Calculations on the band of the rock of CH3 bonded to Si (the highest in wavenumber of 3 such; 3 modes per cell) at the reacting site before the step O-SiMe3* + WF6 → O-WF5* + SiMe3F (earlier: SiMe3(NMe2) binds at O-H and loses NMe2 as HNMe2) on low-cristobalite SiO2(101) (single-silanol coverage: 4.9 nm⁻²) (1.6 nm² supercell) with rev-vdW-DF2 (remark: not checked against measurements) yield an integrated IR absorption intensity per cell, polarised along the surface normal of 17 km/mol. Calculations on CdPt2Ca2 (Immm, #71) with RPBE (remark: not checked against measurements) yield an areal ballistic conductance for transport normal to the (001) plane of 0.356 ×10¹⁵ S/m², an areal ballistic conductance for transport normal to the (100) plane of 0.536 ×10¹⁵ S/m², an areal ballistic conductance for transport normal to the (010) plane of 0.527 ×10¹⁵ S/m², an areal ballistic conductance for transport normal to the (110) plane of 0.546 ×10¹⁵ S/m², an areal ballistic conductance for transport normal to the (101) plane of 0.535 ×10¹⁵ S/m² and an areal ballistic conductance for transport normal to the (011) plane of 0.490 ×10¹⁵ S/m². With HSE06//r2SCAN+rVV10, we obtain for the removal of one surface atom as H2O(g) on initially bare Cu2O(111), after adsorbing 7.3 HCl per nm² (1.24 nm² cell) (remark: not checked against measurements; a rebuilt layer, which a real surface needn't reach; an upper bound) a minimum removal energy over the sites sampled, any ligands coming from the surface of 0.95 eV. Calculations on an extra Au atom in amorphous La2O3 (charge -1, Fermi level at mid-gap, mean over cells' lowest sites) with PBEsol on r2SCAN geometries (remark: not checked against measurements; a learned potential made the glass; the glass settled further in some cells) yield an E_sol (ref. bulk Au) of 1.08 eV and a solution energy relative to a free gold atom of -2.65 eV. Calculations on an ordered monolayer of the thiol C6HF5S (R-SH → RS* + ½ H2, R = pentafluorophenyl) on bare Ni(111) (3.85 molecules per nm², 2 per cell) with optB88-vdW on rev-vdW-DF2 geometries (remark: this kind of calculation missed its lab check; such changes were mostly too negative; noisy by about 0.05 eV) yield a work function difference (coated minus uncoated) of -0.02 eV. With r²SCAN, we obtain for N(i)-B(Al) in AlN (charge +3, Cs symmetry, atom: the defect's B, with 3 N as neighbours) (remark: the structure may be metastable in r2SCAN) an Einstein frequency along the stiffest axis (all other atoms fixed) of 1002 cm⁻¹, a middle principal Einstein frequency of the atom with the rest of the lattice held fixed of 974 cm⁻¹ and a lowest principal Einstein frequency of the atom with the rest of the lattice held fixed of 633 cm⁻¹. With RPBE on rescaled r2SCAN geometries, we obtain for He trapped at a vacancy of Rh in RhAl (Pm-3m) (He next to 8 Al and 6 Rh, including the vacancy's formation, He taken from He gas, removed Rh referred to the pure element) (remark: not checked against measurements) a heat of solution without zero-point correction of 3.37 eV and an energy of dissolution (r2SCAN ZPVE included) of 3.47 eV. With transition-state theory with Eckart tunneling on ωB97M-V//ωB97X-D3(BJ), we obtain for the gas-phase oxidative addition Rh(acac)(cod) + CH4 → RhH(acac)(CH3)(cod) (acac: acetylacetonate, cod: 1,5-cyclooctadiene) (remark: this method missed its lab check on rates; may be far slower at low pressure) a log10 k_HPL at 100 °C (k in cm³/molecule/s) of -35.0, a log10 k_HPL at 200 °C (k in cm³/molecule/s) of -30.3, a log10 k_HPL at 300 °C (k in cm³/molecule/s) of -27.2 and a log10 k_HPL at 400 °C (k in cm³/molecule/s) of -25.0. Calculations on Mo(NH3)I3* decomposition to Mo(NH2)I3* + H* over Mo/N-terminated β-Mo2N(001) with optB88-vdW//rev-vdW-DF2 (remark: this method puts whole depositions too far uphill; close to its periodic image, so may depend on the cell's size; the program warned about an electronic state) yield a reaction energy with each species adsorbed separately of -1.27 eV. With ωB97M-V//ωB97X-D3(BJ), we obtain for the gas-phase dissociation WF5(NiPr2) → WF4(NiPr2) + F (remark: not checked against measurements) a bond cleavage energy at 0 K of 4.32 eV. Calculations on the band of the scissor of SH2 bonded to Zn (the lower in wavenumber of 2 such; one mode per cell) at the reacting site after the step S-H* + SiMe3(NMe2) → S-SiMe3* + HNMe2 on sphalerite-type ZnS(110) with a 2:1 mix of molecular and dissociated (SH + H) H2S, totaling one molecule per surface Zn (1.2 nm² supercell) with r2SCAN+rVV10 (remark: the product may have lower forms) yield a vibrational frequency in the harmonic approximation of 1134 cm⁻¹ and a harmonic frequency of the deuterated isotopologue (D replacing H) of 816 cm⁻¹. Calculations on the (110) surface of VC (Fm-3m) (16.1 Å slab, with a stepped cut in a cell of 4.14 × 5.86 Å, for the V atom 0.21 Å below the outermost atom) with r²SCAN (remark: r2SCAN probably overstates the clean faces' magnetism; the slab has begun to turn into another phase) yield a QTAIM atomic charge of 1.52 e and a d_min(V-C) of 1.869 angstrom. With r2SCAN on HSE06 geometries, we obtain for Co(i)-Zn(Si) in Si (charge -1, spin 1, about C3v symmetry, nucleus: Zn with 4 Si at 2.30 to 2.43 Å and 1 Co at 2.40 Å, part of the defect, 2.4 Å from the atom with the most spin) a quadrupole coupling constant of ⁶⁷Zn of -25.5 MHz and a Voronoi spin population of the atom of 0.075 electrons. With r²SCAN, we obtain for an O atom (bonded to 3 In; 3.39 Å from the defect) at an O vacancy holding one H (charge -1; as H on metal; the missing O was bonded to 1 In and 2 Ga; nearest metals In at 1.5 Å, Ga at 2.1 Å, Ga at 2.1 Å, In at 3.2 Å and Ga at 3.4 Å) in In-Ga-O in the amorphous phase (In:Ga at. ratio 2:1) (remark: not checked against measurements; a learned potential made the glass; the structure isn't a minimum in HSE06; it may ionize in a larger cell; metals trap two of the electrons, and in HSE06 such forms are almost never as stable as charge +1; without the cell's charged background, about 0.2 eV higher per unit of positive charge; with the core hole its sign may differ) a ΔE_B(O 1s, initial state) with respect to the pristine-film O average of -0.16 eV and an initial-state O 1s core-level binding energy shift relative to the same atom in the defect-free structure of -0.04 eV. With r²SCAN, we obtain for As migration by the interstitial mechanism in cubic Y2O3 (Ia-3) (path: the lowest for long-range travel, charge +3) (remark: not checked against measurements) a lowest principal value of the migration dipole tensor, P_saddle − ⟨P_ground⟩ with the ground state averaged over its orientations (positive when it dilates the lattice) of -1.0 eV, a ΔP_2 (ΔP_1 ≤ ΔP_2 ≤ ΔP_3), principal values of the saddle-point elastic dipole minus the orientation-averaged ground-state dipole, positive = expansive of 5.3 eV and a max. principal value of the migration dipole tensor, transition state minus orientational average of the ground state (> 0 for expansion) of 14.2 eV. With r²SCAN, we obtain for a Zn atom (bonded to 4 O at 1.95 to 2.03 Å) (the higher in coupling of 2 such) in In-Zn-O in the amorphous phase (In:Zn at. ratio 1:2) (sample 3, generated by quenching, no defect introduced) (remark: such values missed their lab check; a learned potential made the glass) a ⁶⁷Zn NMR quadrupolar coupling parameter C_Q of 17.1 MHz and an asymmetry parameter of the nuclear quadrupole interaction of 0.68. Calculations on a surface Ta atom (bonded to 10 Ta, and to Cl of the adsorbate; level with the adsorbate-free surface's top heavy atom; one of 3 alike) beside intact adsorbed SiMe3Cl on clean (110) surface of tantalum (adsorbed at a surface density of 0.81 × 10¹⁴ per cm²) with r2SCAN+rVV10 (remark: at best metastable, as a reacted form is lower) yield a shortest Ta–Ta bond of 2.77 angstrom, a d_max(Ta–Ta) of 3.49 angstrom and a Ta–Cl bond length to the adsorbate of 2.66 angstrom. Calculations on Pt(Si) in 4H-SiC (4H polytype, charge +1, spin 1/2, on the hexagonal site of Si, about Cs symmetry, nucleus: Si with 4 C at 1.87 to 1.90 Å, 3.14 Å from the atom with the most spin) with HSE (remark: the isotropic part lacks core polarization) yield a ²⁹Si a_iso of -20.6 MHz and a ²⁹Si anisotropic hyperfine parameter b (with A∥ = a + 2b) of -1.53 MHz. With RPBE at r2SCAN's lattice, we obtain for N(O)-N(O) in cubic In2O3 (charge +3, C2 symmetry, local vibrational mode: the only one, mainly a stretch of N-N) (remark: its lab check passed, but had no case like this) a vibrational frequency in the harmonic approximation of 1761 cm⁻¹. Calculations on the transition state of the gas-phase protolysis Rh(C2H4)2Cp + CH3SH → Rh(C2H4)2(CH3S) + CpH (on the S = 0 spin surface) with ωB97X-D3(BJ) yield a d(Rh–C) of the breaking bond of 2.35 angstrom, an order of the breaking rhodium-carbon bond from Mayer analysis of 0.62, a d(H–S) of the breaking bond of 1.68 angstrom, an order of the breaking hydrogen-sulfur bond from Mayer analysis of 0.43, a length of the forming Rh–S bond of 2.34 angstrom and a forming-bond Rh-S Mayer BO of 0.72. Calculations on the surface reaction Si3H8_ad → SiH3SiHSiH3_ad + H_ad on Si-terminated WSi2(112) (tetragonal phase) in the presence of 8.0 coadsorbed Cl per nm² (1.24 nm² surface supercell) with optB88-vdW//rev-vdW-DF2 (remark: the same calculation in rev-vdW-DF2 missed its lab check on clean surfaces' barriers; the surface itself rearranges; the layer rearranges into a lower form than its reference; the layer has a lower arrangement that the search missed; counts from the reactant's rearranged layer; the top may be too high, as its layer is in a higher form than the reactant's; may include a further rebuilding of the surface) yield a barrier height from the adsorbed reactant to the transition state of 1.65 eV. With HSE, we obtain for a silicon vacancy (V_Si) in the vicinity of the Si(001)-Si2N2O interface (3.5 Å into Si from interface 1, 4-fold Si-coordinated site) (remark: one site in one model; a broken-symmetry spin state; this method missed its lab check) an a_iso (29Si, atom with the most spin, q = -1) of 246.9 MHz. With ωB97M-V/C-PCM//B3LYP-D4, we obtain for F⁻-assisted Si–Ge bond oxidation by H2O2 in water for the Si(GeH3)3-GeH3 cluster model of SiGe (3 extra explicit H2O, preassociated etchant at 1 mol/L, multistep oxidation) (remark: this method missed its lab check; ωB97M-V's barriers for Ge and SiGe are far above those from measured etch rates) a free energy of activation ΔG_act (25 °C, max. rise from reactants or any prior minimum) of 103.3 kJ/mol and a base-10 logarithm of the per-bond Eyring rate in s⁻¹ at 25 °C and a pre-associated etchant concentration of 1 mol L⁻¹ of -5.3. With r2SCAN on r2SCAN+rVV10 geometries, we obtain for the reaction Si-N + HBr → Si-Br + H-N of one molecule with one Si-N bond in amorphous SiOCN with 11 at.% H (Si40O40N18C10H14 model) (minimum from a search over such bonds) (remark: the same calculation in r2SCAN+rVV10 missed its lab check on reaction energies; the glass is a bond-switching model) a reaction energy relative to the gas-phase molecule and the pristine glass (negative = exothermic) of -0.64 eV.